Computed values

Formula & Space group & System & Theory & Remark & Result \\
\hline
Hf$_{2}$CSn & R$\bar{3}$m, no. 166 & - & DFT-HSE06 & - & V/N 17.5 A^3/atom \\
RbFrSe$_{2}$S$_{2}$ & C2/m, no. 12 & - & DFT-HSE06 & doubtful: it includes the strain energy of another functional's geometry & formation energy per atom -0.52 eV per atom \\
Mg$_{2}$SiSe$_{4}$ & Fd$\bar{3}$m, no. 227 & - & SevenNet-0 (machine-learned potential) & - & Voigt–Reuss–Hill shear modulus 23.77 GPa; E$_{Hill}$ 63.73 GPa; C$_{11}$ 92.11 GPa; C$_{12}$ 53.92 GPa; C$_{44}$ 27.52 GPa; Poisson's ratio ν$_{H}$ in the Hill approximation 0.341 \\
PdSrH$_{6}$ & R$\bar{3}$m, no. 166 & uniaxially strained by -1.5% along [0001] & DFT-PBEsol & - & static relative permittivity 14.0 \\
LaFBr$_{2}$ & P6$_{3}$/mmc, no. 194 & uniaxially strained by +1.5% along [11$\bar{2}$0] & HSE06+D3 & doubtful: the cell may not be fully relaxed & calculated min. direct gap 5.117 eV \\
Zn$_{2}$MgBeS$_{4}$ & P$\bar{4}$2m, no. 111 & (100) plane strained biaxially by -0.5% & DFT-PBEsol & - & V/N 18.5 A^3/atom \\
Hf$_{3}$NbC$_{4}$ & Pmmm, no. 47 & - & DFT-PBEsol & without LO-TO splitting & highest-frequency Γ mode without LO–TO splitting 675 cm^-1 \\
In$_{2}$ScLu & P4/mmm, no. 123 & - & optPBE-vdW & - & DOS near E$_{F}$ (about ±0.4 eV) 0.833 states/eV per atom; enthalpy of mixing ΔH$_{mix}$ from the P4/mmm end members ScIn and LuIn 7.462 meV atom⁻¹ \\